Computed values

compound & symmetry & system & theory & remark & q_max (stable charge states) [e] & lower limit of the stable charge states [e] \\
\hline
stibnite Sb2S3 & Pnma & Ge on Sb's site, on the 4c site with 5 S neighbours at a mean 2.70 Å & HSE06 hybrid DFT & not checked against measurements & 1 & -1 \\
tetragonal BaTiO3 & P4mm & interstitial Ar & r2SCAN with HSE06 band edges & the perfect host is probably unstable at 0 K; a lower state may be missing; the carriers may be the host's own; a further charge may be stable; the guest may have taken a host atom's site & 2 & 0.00 \\